Computed values

Ga4In3As3Sb4 [R3m] (+3% uniaxial strain along [0001]) was studied in PBE, where its a equals 4.363 Å, its cell parameter along the c axis equals 77.58 Å, its crystal density equals 5.202 g/cc, its mean NN distance equals 2.652 Å, its shortest Ga–X distance (X in the first shell) equals 2.529 Å and its longest Ga bond length in the first coordination shell equals 2.749 Å.